Computed values

When MgHgTe2 (I-42d) (temperature: 300, mass of: Hg, mass: 24.3) is calculated with Boltzmann equation in r²SCAN+rVV10, with Hg's mass set to 24.3, the κ_l,avg (300 K, BTE, r2SCAN, mass of one element modified) is 1.86 W/(m·K), the maximum directional κ_L at room temperature from the r2SCAN phonon Boltzmann transport equation with one element's mass modified is 1.93 W/(m·K), the lowest directional κ_L at room temperature (r2SCAN, phonon BTE, mass of one element altered) is 1.73 W/(m·K), the lattice thermal conductivity anisotropy κ_max/κ_min at room temperature with one element's mass changed (BTE, r2SCAN) is 1.11, the isotopically pure average lattice thermal conductivity at room temperature (r2SCAN, BTE, one element's mass changed) is 1.88 W/(m·K) and the mean relative phonon linewidth at room temperature (BTE, r2SCAN, one element's mass changed) is 4.57 %.

When hafnium silicate (I41/amd) (temperature: 300, mass of: Hf, mass: 91.2) is calculated with Boltzmann equation in r²SCAN, with Hf's mass set to 91.2, the κ_l,avg (300 K, BTE, r2SCAN, mass of one element modified) is 23.10 W/(m·K), the maximum directional κ_L at room temperature from the r2SCAN phonon Boltzmann transport equation with one element's mass modified is 25.45 W/(m·K), the lowest directional κ_L at room temperature (r2SCAN, phonon BTE, mass of one element altered) is 21.92 W/(m·K), the lattice thermal conductivity anisotropy κ_max/κ_min at room temperature with one element's mass changed (BTE, r2SCAN) is 1.16, the isotopically pure average lattice thermal conductivity at room temperature (r2SCAN, BTE, one element's mass changed) is 23.23 W/(m·K) and the mean relative phonon linewidth at room temperature (BTE, r2SCAN, one element's mass changed) is 0.87 %.

We ran Boltzmann equation in r²SCAN, with Hg's mass set to 65.4 on Hg3BeS4 (I-42m) (temperature: 300, grain: 20, mass of: Hg, mass: 65.4) and found that its κ_l,avg (300 K, BTE, r2SCAN, mass of one element modified) is 0.97 W/(m·K), its maximum directional κ_L at room temperature from the r2SCAN phonon Boltzmann transport equation with one element's mass modified is 1.03 W/(m·K), its lowest directional κ_L at room temperature (r2SCAN, phonon BTE, mass of one element altered) is 0.87 W/(m·K), its lattice thermal conductivity anisotropy κ_max/κ_min at room temperature with one element's mass changed (BTE, r2SCAN) is 1.19, its isotopically pure average lattice thermal conductivity at room temperature (r2SCAN, BTE, one element's mass changed) is 0.98 W/(m·K) and its mean relative phonon linewidth at room temperature (BTE, r2SCAN, one element's mass changed) is 7.71 %.

We ran Boltzmann equation in r²SCAN, with Th's mass set to 91.2 on Th3WN6 (Cmc21) (temperature: 300, mass of: Th, mass: 91.2) and found that its κ_l,avg (300 K, BTE, r2SCAN, mass of one element modified) is 5.38 W/(m·K), its maximum directional κ_L at room temperature from the r2SCAN phonon Boltzmann transport equation with one element's mass modified is 6.63 W/(m·K), its lowest directional κ_L at room temperature (r2SCAN, phonon BTE, mass of one element altered) is 4.06 W/(m·K), its lattice thermal conductivity anisotropy κ_max/κ_min at room temperature with one element's mass changed (BTE, r2SCAN) is 1.63, its isotopically pure average lattice thermal conductivity at room temperature (r2SCAN, BTE, one element's mass changed) is 5.39 W/(m·K) and its mean relative phonon linewidth at room temperature (BTE, r2SCAN, one element's mass changed) is 1.60 %.

We ran Boltzmann equation in r²SCAN, with Ag's mass set to 35 on Ag2InGaTe4 (I-4) (temperature: 300, mass of: Ag, mass: 35.0) and found that its κ_l,avg (300 K, BTE, r2SCAN, mass of one element modified) is 2.90 W/(m·K), its maximum directional κ_L at room temperature from the r2SCAN phonon Boltzmann transport equation with one element's mass modified is 2.98 W/(m·K), its lowest directional κ_L at room temperature (r2SCAN, phonon BTE, mass of one element altered) is 2.74 W/(m·K), its lattice thermal conductivity anisotropy κ_max/κ_min at room temperature with one element's mass changed (BTE, r2SCAN) is 1.09, its isotopically pure average lattice thermal conductivity at room temperature (r2SCAN, BTE, one element's mass changed) is 2.92 W/(m·K) and its mean relative phonon linewidth at room temperature (BTE, r2SCAN, one element's mass changed) is 2.42 %.

We ran Boltzmann equation in r²SCAN, with In's mass set to 27 on GdInO3 (P63cm) (temperature: 300, mass of: In, mass: 27.0) (remark: without scattering by spins) and found that its κ_l,avg (300 K, BTE, r2SCAN, mass of one element modified) is 11.88 W/(m·K), its maximum directional κ_L at room temperature from the r2SCAN phonon Boltzmann transport equation with one element's mass modified is 11.96 W/(m·K), its lowest directional κ_L at room temperature (r2SCAN, phonon BTE, mass of one element altered) is 11.72 W/(m·K), its lattice thermal conductivity anisotropy κ_max/κ_min at room temperature with one element's mass changed (BTE, r2SCAN) is 1.02, its isotopically pure average lattice thermal conductivity at room temperature (r2SCAN, BTE, one element's mass changed) is 12.03 W/(m·K) and its lattice thermal conductivity along the a axis at room temperature from the Boltzmann transport equation in r2SCAN with the atomic mass of one element changed is 11.96 W/(m·K).

We ran Boltzmann equation in r²SCAN, with N's mass set to 70 on ZnIn2GeN4 (I-42m) (temperature: 300, mass of: N, mass: 70.0) and found that its κ_l,avg (300 K, BTE, r2SCAN, mass of one element modified) is 27.57 W/(m·K), its maximum directional κ_L at room temperature from the r2SCAN phonon Boltzmann transport equation with one element's mass modified is 27.70 W/(m·K), its lowest directional κ_L at room temperature (r2SCAN, phonon BTE, mass of one element altered) is 27.31 W/(m·K), its lattice thermal conductivity anisotropy κ_max/κ_min at room temperature with one element's mass changed (BTE, r2SCAN) is 1.01, its isotopically pure average lattice thermal conductivity at room temperature (r2SCAN, BTE, one element's mass changed) is 28.09 W/(m·K) and its mean relative phonon linewidth at room temperature (BTE, r2SCAN, one element's mass changed) is 0.41 %.

We ran Boltzmann equation in r²SCAN, with Hf's mass set to 91.2 on beta-hafnium molybdate (C2/c) (temperature: 300, mass of: Hf, mass: 91.2) and found that its κ_l,avg (300 K, BTE, r2SCAN, mass of one element modified) is 2.51 W/(m·K), its maximum directional κ_L at room temperature from the r2SCAN phonon Boltzmann transport equation with one element's mass modified is 3.01 W/(m·K), its lowest directional κ_L at room temperature (r2SCAN, phonon BTE, mass of one element altered) is 2.05 W/(m·K), its lattice thermal conductivity anisotropy κ_max/κ_min at room temperature with one element's mass changed (BTE, r2SCAN) is 1.46, its isotopically pure average lattice thermal conductivity at room temperature (r2SCAN, BTE, one element's mass changed) is 2.52 W/(m·K) and its mean relative phonon linewidth at room temperature (BTE, r2SCAN, one element's mass changed) is 2.60 %.

We ran Boltzmann equation in r²SCAN, with Mg's mass set to 60 on pyrite-type MgSe2 (temperature: 300, mass of: Mg, mass: 60.0) and found that its κ_l,avg (300 K, BTE, r2SCAN, mass of one element modified) is 4.60 W/(m·K), its maximum directional κ_L at room temperature from the r2SCAN phonon Boltzmann transport equation with one element's mass modified is 4.60 W/(m·K), its lowest directional κ_L at room temperature (r2SCAN, phonon BTE, mass of one element altered) is 4.60 W/(m·K), its lattice thermal conductivity anisotropy κ_max/κ_min at room temperature with one element's mass changed (BTE, r2SCAN) is 1.00, its isotopically pure average lattice thermal conductivity at room temperature (r2SCAN, BTE, one element's mass changed) is 4.75 W/(m·K) and its mean relative phonon linewidth at room temperature (BTE, r2SCAN, one element's mass changed) is 1.78 %.

When Zn2GaO2N (Cmc21) (temperature: 300, mass of: O, mass: 12.0) is calculated with Boltzmann equation in r²SCAN, with O's mass set to 12, the κ_l,avg (300 K, BTE, r2SCAN, mass of one element modified) is 39.30 W/(m·K), the maximum directional κ_L at room temperature from the r2SCAN phonon Boltzmann transport equation with one element's mass modified is 43.66 W/(m·K), the lowest directional κ_L at room temperature (r2SCAN, phonon BTE, mass of one element altered) is 35.06 W/(m·K), the lattice thermal conductivity anisotropy κ_max/κ_min at room temperature with one element's mass changed (BTE, r2SCAN) is 1.25, the isotopically pure average lattice thermal conductivity at room temperature (r2SCAN, BTE, one element's mass changed) is 42.20 W/(m·K) and the mean relative phonon linewidth at room temperature (BTE, r2SCAN, one element's mass changed) is 0.74 %.

When Cu2CdSiS4 (Pmn21) (temperature: 300, mass of: Cd, mass: 65.4) is calculated with Boltzmann equation in r²SCAN, with Cd's mass set to 65.4, the κ_l,avg (300 K, BTE, r2SCAN, mass of one element modified) is 4.11 W/(m·K), the maximum directional κ_L at room temperature from the r2SCAN phonon Boltzmann transport equation with one element's mass modified is 4.55 W/(m·K), the lowest directional κ_L at room temperature (r2SCAN, phonon BTE, mass of one element altered) is 3.55 W/(m·K), the lattice thermal conductivity anisotropy κ_max/κ_min at room temperature with one element's mass changed (BTE, r2SCAN) is 1.28, the isotopically pure average lattice thermal conductivity at room temperature (r2SCAN, BTE, one element's mass changed) is 4.13 W/(m·K) and the mean relative phonon linewidth at room temperature (BTE, r2SCAN, one element's mass changed) is 2.90 %.

We ran Boltzmann equation in r²SCAN+rVV10, with Te's mass set to 79 on Ga4GeSb2Te (I-42m) (temperature: 300, mass of: Te, mass: 79.0) and found that its κ_l,avg (300 K, BTE, r2SCAN, mass of one element modified) is 13.04 W/(m·K), its maximum directional κ_L at room temperature from the r2SCAN phonon Boltzmann transport equation with one element's mass modified is 13.52 W/(m·K), its lowest directional κ_L at room temperature (r2SCAN, phonon BTE, mass of one element altered) is 12.07 W/(m·K), its lattice thermal conductivity anisotropy κ_max/κ_min at room temperature with one element's mass changed (BTE, r2SCAN) is 1.12, its isotopically pure average lattice thermal conductivity at room temperature (r2SCAN, BTE, one element's mass changed) is 13.28 W/(m·K) and its mean relative phonon linewidth at room temperature (BTE, r2SCAN, one element's mass changed) is 0.78 %.

We ran Boltzmann equation in r²SCAN, with La's mass set to 45 on β-lanthanum scandium borate (temperature: 300, mass of: La, mass: 45.0) and found that its κ_l,avg (300 K, BTE, r2SCAN, mass of one element modified) is 3.57 W/(m·K), its maximum directional κ_L at room temperature from the r2SCAN phonon Boltzmann transport equation with one element's mass modified is 3.61 W/(m·K), its lowest directional κ_L at room temperature (r2SCAN, phonon BTE, mass of one element altered) is 3.50 W/(m·K), its lattice thermal conductivity anisotropy κ_max/κ_min at room temperature with one element's mass changed (BTE, r2SCAN) is 1.03, its isotopically pure average lattice thermal conductivity at room temperature (r2SCAN, BTE, one element's mass changed) is 3.61 W/(m·K) and its mean relative phonon linewidth at room temperature (BTE, r2SCAN, one element's mass changed) is 2.39 %.

When CuBe2AlTe4 (I-42m) (temperature: 300, mass of: Cu, mass: 107.9) is calculated with Boltzmann equation in r²SCAN+rVV10, with Cu's mass set to 107.9, the κ_l,avg (300 K, BTE, r2SCAN, mass of one element modified) is 13.14 W/(m·K), the maximum directional κ_L at room temperature from the r2SCAN phonon Boltzmann transport equation with one element's mass modified is 13.67 W/(m·K), the lowest directional κ_L at room temperature (r2SCAN, phonon BTE, mass of one element altered) is 12.08 W/(m·K), the lattice thermal conductivity anisotropy κ_max/κ_min at room temperature with one element's mass changed (BTE, r2SCAN) is 1.13, the isotopically pure average lattice thermal conductivity at room temperature (r2SCAN, BTE, one element's mass changed) is 13.74 W/(m·K) and the mean relative phonon linewidth at room temperature (BTE, r2SCAN, one element's mass changed) is 0.68 %.

We ran Boltzmann equation in r²SCAN+rVV10, with S's mass set to 79 on ZnMnGa4S8 (P-4) (temperature: 300, mass of: S, mass: 79.0) (remark: without scattering by spins) and found that its κ_l,avg (300 K, BTE, r2SCAN, mass of one element modified) is 8.28 W/(m·K), its maximum directional κ_L at room temperature from the r2SCAN phonon Boltzmann transport equation with one element's mass modified is 10.16 W/(m·K), its lowest directional κ_L at room temperature (r2SCAN, phonon BTE, mass of one element altered) is 7.34 W/(m·K), its lattice thermal conductivity anisotropy κ_max/κ_min at room temperature with one element's mass changed (BTE, r2SCAN) is 1.38, its isotopically pure average lattice thermal conductivity at room temperature (r2SCAN, BTE, one element's mass changed) is 8.40 W/(m·K) and its lattice thermal conductivity along the a axis at room temperature from the Boltzmann transport equation in r2SCAN with the atomic mass of one element changed is 7.34 W/(m·K).

When pseudobrookite-type magnesium dititanate (temperature: 300, mass of: Mg, mass: 55.9) is calculated with Boltzmann equation in r²SCAN, with Mg's mass set to 55.9, the κ_l,avg (300 K, BTE, r2SCAN, mass of one element modified) is 8.92 W/(m·K), the maximum directional κ_L at room temperature from the r2SCAN phonon Boltzmann transport equation with one element's mass modified is 9.66 W/(m·K), the lowest directional κ_L at room temperature (r2SCAN, phonon BTE, mass of one element altered) is 8.37 W/(m·K), the lattice thermal conductivity anisotropy κ_max/κ_min at room temperature with one element's mass changed (BTE, r2SCAN) is 1.15, the isotopically pure average lattice thermal conductivity at room temperature (r2SCAN, BTE, one element's mass changed) is 8.98 W/(m·K) and the mean relative phonon linewidth at room temperature (BTE, r2SCAN, one element's mass changed) is 2.95 %.

We ran Boltzmann equation in r²SCAN+rVV10, with Nb's mass set to 121.8 on ilmenite sodium niobate (temperature: 300, grain: 20, mass of: Nb, mass: 121.8) and found that its κ_l,avg (300 K, BTE, r2SCAN, mass of one element modified) is 5.42 W/(m·K), its maximum directional κ_L at room temperature from the r2SCAN phonon Boltzmann transport equation with one element's mass modified is 6.50 W/(m·K), its lowest directional κ_L at room temperature (r2SCAN, phonon BTE, mass of one element altered) is 3.28 W/(m·K), its lattice thermal conductivity anisotropy κ_max/κ_min at room temperature with one element's mass changed (BTE, r2SCAN) is 1.98, its isotopically pure average lattice thermal conductivity at room temperature (r2SCAN, BTE, one element's mass changed) is 5.42 W/(m·K) and its mean relative phonon linewidth at room temperature (BTE, r2SCAN, one element's mass changed) is 2.38 %.

We ran Boltzmann equation in r²SCAN, with Sr's mass set to 207.2 on strontianite (SrCO3) (Pnma) (temperature: 300, mass of: Sr, mass: 207.2) and found that its κ_l,avg (300 K, BTE, r2SCAN, mass of one element modified) is 2.85 W/(m·K), its maximum directional κ_L at room temperature from the r2SCAN phonon Boltzmann transport equation with one element's mass modified is 2.90 W/(m·K), its lowest directional κ_L at room temperature (r2SCAN, phonon BTE, mass of one element altered) is 2.77 W/(m·K), its lattice thermal conductivity anisotropy κ_max/κ_min at room temperature with one element's mass changed (BTE, r2SCAN) is 1.05, its isotopically pure average lattice thermal conductivity at room temperature (r2SCAN, BTE, one element's mass changed) is 2.90 W/(m·K) and its mean relative phonon linewidth at room temperature (BTE, r2SCAN, one element's mass changed) is 3.39 %.

When chalcopyrite MgSiAs2 (I-42d) (temperature: 300, mass of: Mg, mass: 112.4) is calculated with Boltzmann equation in r²SCAN, with Mg's mass set to 112.4, the κ_l,avg (300 K, BTE, r2SCAN, mass of one element modified) is 10.40 W/(m·K), the maximum directional κ_L at room temperature from the r2SCAN phonon Boltzmann transport equation with one element's mass modified is 10.78 W/(m·K), the lowest directional κ_L at room temperature (r2SCAN, phonon BTE, mass of one element altered) is 9.65 W/(m·K), the lattice thermal conductivity anisotropy κ_max/κ_min at room temperature with one element's mass changed (BTE, r2SCAN) is 1.12, the isotopically pure average lattice thermal conductivity at room temperature (r2SCAN, BTE, one element's mass changed) is 10.87 W/(m·K) and the mean relative phonon linewidth at room temperature (BTE, r2SCAN, one element's mass changed) is 0.72 %.

When LaVN3 (C2/m) (temperature: 300, grain: 20, mass of: V, mass: 180.9) is calculated with Boltzmann equation in r²SCAN, with V's mass set to 180.9, the κ_l,avg (300 K, BTE, r2SCAN, mass of one element modified) is 1.77 W/(m·K), the maximum directional κ_L at room temperature from the r2SCAN phonon Boltzmann transport equation with one element's mass modified is 2.03 W/(m·K), the lowest directional κ_L at room temperature (r2SCAN, phonon BTE, mass of one element altered) is 1.50 W/(m·K), the lattice thermal conductivity anisotropy κ_max/κ_min at room temperature with one element's mass changed (BTE, r2SCAN) is 1.35, the isotopically pure average lattice thermal conductivity at room temperature (r2SCAN, BTE, one element's mass changed) is 1.77 W/(m·K) and the mean relative phonon linewidth at room temperature (BTE, r2SCAN, one element's mass changed) is 6.42 %.

When pyrochlore lutetium pyrogermanate (temperature: 300, mass of: Ge, mass: 118.7) is calculated with Boltzmann equation in r²SCAN, with Ge's mass set to 118.7, the κ_l,avg (300 K, BTE, r2SCAN, mass of one element modified) is 4.42 W/(m·K), the maximum directional κ_L at room temperature from the r2SCAN phonon Boltzmann transport equation with one element's mass modified is 4.42 W/(m·K), the lowest directional κ_L at room temperature (r2SCAN, phonon BTE, mass of one element altered) is 4.42 W/(m·K), the lattice thermal conductivity anisotropy κ_max/κ_min at room temperature with one element's mass changed (BTE, r2SCAN) is 1.00, the isotopically pure average lattice thermal conductivity at room temperature (r2SCAN, BTE, one element's mass changed) is 4.45 W/(m·K) and the mean relative phonon linewidth at room temperature (BTE, r2SCAN, one element's mass changed) is 2.71 %.

We ran Boltzmann equation in r²SCAN, with Ge's mass set to 28.1 on lithium metagermanate (Cmc21) (temperature: 300, mass of: Ge, mass: 28.1) and found that its κ_l,avg (300 K, BTE, r2SCAN, mass of one element modified) is 14.10 W/(m·K), its maximum directional κ_L at room temperature from the r2SCAN phonon Boltzmann transport equation with one element's mass modified is 18.00 W/(m·K), its lowest directional κ_L at room temperature (r2SCAN, phonon BTE, mass of one element altered) is 10.99 W/(m·K), its lattice thermal conductivity anisotropy κ_max/κ_min at room temperature with one element's mass changed (BTE, r2SCAN) is 1.64, its isotopically pure average lattice thermal conductivity at room temperature (r2SCAN, BTE, one element's mass changed) is 14.34 W/(m·K) and its mean relative phonon linewidth at room temperature (BTE, r2SCAN, one element's mass changed) is 1.34 %.

When Cu2SiSe3 (Cc) (temperature: 300, mass of: Cu, mass: 6.9) is calculated with Boltzmann equation in r²SCAN+rVV10, with Cu's mass set to 6.9, the κ_l,avg (300 K, BTE, r2SCAN, mass of one element modified) is 11.01 W/(m·K), the maximum directional κ_L at room temperature from the r2SCAN phonon Boltzmann transport equation with one element's mass modified is 11.51 W/(m·K), the lowest directional κ_L at room temperature (r2SCAN, phonon BTE, mass of one element altered) is 10.70 W/(m·K), the lattice thermal conductivity anisotropy κ_max/κ_min at room temperature with one element's mass changed (BTE, r2SCAN) is 1.08, the isotopically pure average lattice thermal conductivity at room temperature (r2SCAN, BTE, one element's mass changed) is 11.45 W/(m·K) and the mean relative phonon linewidth at room temperature (BTE, r2SCAN, one element's mass changed) is 1.86 %.

When Ce3Pt3Sb4 (I-43d) (temperature: 300, mass of: Pt, mass: 58.7) is calculated with Boltzmann equation in r²SCAN, with Pt's mass set to 58.7, the κ_l,avg (300 K, BTE, r2SCAN, mass of one element modified) is 3.46 W/(m·K), the maximum directional κ_L at room temperature from the r2SCAN phonon Boltzmann transport equation with one element's mass modified is 3.46 W/(m·K), the lowest directional κ_L at room temperature (r2SCAN, phonon BTE, mass of one element altered) is 3.46 W/(m·K), the lattice thermal conductivity anisotropy κ_max/κ_min at room temperature with one element's mass changed (BTE, r2SCAN) is 1.00, the isotopically pure average lattice thermal conductivity at room temperature (r2SCAN, BTE, one element's mass changed) is 3.56 W/(m·K) and the mean relative phonon linewidth at room temperature (BTE, r2SCAN, one element's mass changed) is 1.14 %.

We ran Boltzmann equation in r²SCAN, with Mg's mass set to 72.6 on orthorhombic magnesium germanium nitride (temperature: 300, mass of: Mg, mass: 72.6) and found that its κ_l,avg (300 K, BTE, r2SCAN, mass of one element modified) is 51.63 W/(m·K), its maximum directional κ_L at room temperature from the r2SCAN phonon Boltzmann transport equation with one element's mass modified is 53.19 W/(m·K), its lowest directional κ_L at room temperature (r2SCAN, phonon BTE, mass of one element altered) is 50.10 W/(m·K), its lattice thermal conductivity anisotropy κ_max/κ_min at room temperature with one element's mass changed (BTE, r2SCAN) is 1.06, its isotopically pure average lattice thermal conductivity at room temperature (r2SCAN, BTE, one element's mass changed) is 57.61 W/(m·K) and its mean relative phonon linewidth at room temperature (BTE, r2SCAN, one element's mass changed) is 0.54 %.

When CuAl3As2Se2 (P-4m2) (temperature: 300, mass of: Cu, mass: 27.0) is calculated with Boltzmann equation in r²SCAN, with Cu's mass set to 27, the κ_l,avg (300 K, BTE, r2SCAN, mass of one element modified) is 23.15 W/(m·K), the maximum directional κ_L at room temperature from the r2SCAN phonon Boltzmann transport equation with one element's mass modified is 26.94 W/(m·K), the lowest directional κ_L at room temperature (r2SCAN, phonon BTE, mass of one element altered) is 15.57 W/(m·K), the lattice thermal conductivity anisotropy κ_max/κ_min at room temperature with one element's mass changed (BTE, r2SCAN) is 1.73, the isotopically pure average lattice thermal conductivity at room temperature (r2SCAN, BTE, one element's mass changed) is 23.82 W/(m·K) and the mean relative phonon linewidth at room temperature (BTE, r2SCAN, one element's mass changed) is 0.92 %.

We ran Boltzmann equation in r²SCAN, with O's mass set to 55 on Mn5CrO8 (C2/m) (temperature: 300, mass of: O, mass: 55.0) (remark: without scattering by spins) and found that its κ_l,avg (300 K, BTE, r2SCAN, mass of one element modified) is 8.60 W/(m·K), its maximum directional κ_L at room temperature from the r2SCAN phonon Boltzmann transport equation with one element's mass modified is 9.67 W/(m·K), its lowest directional κ_L at room temperature (r2SCAN, phonon BTE, mass of one element altered) is 7.38 W/(m·K), its lattice thermal conductivity anisotropy κ_max/κ_min at room temperature with one element's mass changed (BTE, r2SCAN) is 1.31, its isotopically pure average lattice thermal conductivity at room temperature (r2SCAN, BTE, one element's mass changed) is 8.61 W/(m·K) and its lattice thermal conductivity along the a axis at room temperature from the Boltzmann transport equation in r2SCAN with the atomic mass of one element changed is 8.56 W/(m·K).

When ZnSc2Se4 spinel (temperature: 300, mass of: Zn, mass: 300.0) is calculated with Boltzmann equation in r²SCAN+rVV10, with Zn's mass set to 300, the κ_l,avg (300 K, BTE, r2SCAN, mass of one element modified) is 4.53 W/(m·K), the maximum directional κ_L at room temperature from the r2SCAN phonon Boltzmann transport equation with one element's mass modified is 4.53 W/(m·K), the lowest directional κ_L at room temperature (r2SCAN, phonon BTE, mass of one element altered) is 4.53 W/(m·K), the lattice thermal conductivity anisotropy κ_max/κ_min at room temperature with one element's mass changed (BTE, r2SCAN) is 1.00, the isotopically pure average lattice thermal conductivity at room temperature (r2SCAN, BTE, one element's mass changed) is 4.64 W/(m·K) and the mean relative phonon linewidth at room temperature (BTE, r2SCAN, one element's mass changed) is 1.63 %.

We ran Boltzmann equation in r²SCAN, with Mg's mass set to 65.4 on Mg2SeS (P-4m2) (temperature: 300, mass of: Mg, mass: 65.4) and found that its κ_l,avg (300 K, BTE, r2SCAN, mass of one element modified) is 15.50 W/(m·K), its maximum directional κ_L at room temperature from the r2SCAN phonon Boltzmann transport equation with one element's mass modified is 16.40 W/(m·K), its lowest directional κ_L at room temperature (r2SCAN, phonon BTE, mass of one element altered) is 13.71 W/(m·K), its lattice thermal conductivity anisotropy κ_max/κ_min at room temperature with one element's mass changed (BTE, r2SCAN) is 1.20, its isotopically pure average lattice thermal conductivity at room temperature (r2SCAN, BTE, one element's mass changed) is 16.46 W/(m·K) and its mean relative phonon linewidth at room temperature (BTE, r2SCAN, one element's mass changed) is 1.02 %.

When AlSiP (R3m) (temperature: 300, mass of: P, mass: 74.9) is calculated with Boltzmann equation in r²SCAN, with P's mass set to 74.9, the κ_l,avg (300 K, BTE, r2SCAN, mass of one element modified) is 67.01 W/(m·K), the maximum directional κ_L at room temperature from the r2SCAN phonon Boltzmann transport equation with one element's mass modified is 76.80 W/(m·K), the lowest directional κ_L at room temperature (r2SCAN, phonon BTE, mass of one element altered) is 47.42 W/(m·K), the lattice thermal conductivity anisotropy κ_max/κ_min at room temperature with one element's mass changed (BTE, r2SCAN) is 1.62, the isotopically pure average lattice thermal conductivity at room temperature (r2SCAN, BTE, one element's mass changed) is 67.78 W/(m·K) and the mean relative phonon linewidth at room temperature (BTE, r2SCAN, one element's mass changed) is 0.31 %.

When SrPt3O6 (Cmmm) (temperature: 300, mass of: Pt, mass: 106.4) is calculated with Boltzmann equation in r²SCAN, with Pt's mass set to 106.4, the κ_l,avg (300 K, BTE, r2SCAN, mass of one element modified) is 36.65 W/(m·K), the maximum directional κ_L at room temperature from the r2SCAN phonon Boltzmann transport equation with one element's mass modified is 42.76 W/(m·K), the lowest directional κ_L at room temperature (r2SCAN, phonon BTE, mass of one element altered) is 32.96 W/(m·K), the lattice thermal conductivity anisotropy κ_max/κ_min at room temperature with one element's mass changed (BTE, r2SCAN) is 1.30, the isotopically pure average lattice thermal conductivity at room temperature (r2SCAN, BTE, one element's mass changed) is 37.00 W/(m·K) and the mean relative phonon linewidth at room temperature (BTE, r2SCAN, one element's mass changed) is 0.55 %.

When mercury indium sulfide (Fd-3m) (temperature: 300, grain: 20, mass of: Hg, mass: 24.3) is calculated with Boltzmann equation in r²SCAN, with Hg's mass set to 24.3, the κ_l,avg (300 K, BTE, r2SCAN, mass of one element modified) is 3.32 W/(m·K), the maximum directional κ_L at room temperature from the r2SCAN phonon Boltzmann transport equation with one element's mass modified is 3.32 W/(m·K), the lowest directional κ_L at room temperature (r2SCAN, phonon BTE, mass of one element altered) is 3.32 W/(m·K), the lattice thermal conductivity anisotropy κ_max/κ_min at room temperature with one element's mass changed (BTE, r2SCAN) is 1.00, the isotopically pure average lattice thermal conductivity at room temperature (r2SCAN, BTE, one element's mass changed) is 3.33 W/(m·K) and the mean relative phonon linewidth at room temperature (BTE, r2SCAN, one element's mass changed) is 4.20 %.